r2SCAN+rVV10 predicts that I41/amd ZrSiO4(100) on I4/mmm Bi2O2Se(101) has a work of separation of 0.33 J m⁻², a shortest film–substrate distance of 2.72 Å and an interface dipole potential of -0.01 eV.

r2SCAN+rVV10 gives F-43m SiGe(110) on Pbam Pb3O4(100) a work of separation of 2.25 J m⁻², a shortest film–substrate distance of 1.61 Å and an interface dipole potential of -0.05 eV.

r2SCAN+rVV10 predicts that an orthorhombic BaTiO3 (100)/MnO2 (100) junction has a work of separation of 1.90 J m⁻², a shortest film–substrate distance of 1.79 Å and an interface dipole potential of -1.82 eV.

r2SCAN+rVV10 gives a VIr3 (111)/MnIr (101) junction a work of separation of 5.57 J m⁻², a shortest film–substrate distance of 2.65 Å and a Φ(VIr3) − Φ(MnIr) of 0.52 eV.

r2SCAN+rVV10 predicts that a Ga2AsP (100) [zincblende (110)]/AlGaAs2 (112) [zincblende (110)] junction, coincidence cell 2 has a work of separation of 1.94 J m⁻², a shortest cross-interface distance d_min of 2.37 Å and an interface dipole energy of 0.06 eV.

r2SCAN+rVV10 predicts that a Tc (0001)/Si2N2O (110) junction (remark: this method failed a lab check: work of separation) has a work of separation of 2.40 J m⁻².

r2SCAN+rVV10 gives an AlAsO4 (0001)/Sr3V2O8 (0001) junction a work of separation of 1.63 J m⁻², a shortest film–substrate distance of 1.78 Å and an interface dipole potential of 3.48 eV.

r2SCAN+rVV10 predicts that a Ti2AlC (0001)/SrZnF4 (101) junction (remark: this method failed a lab check: work of separation) has a work of separation of 2.61 J m⁻².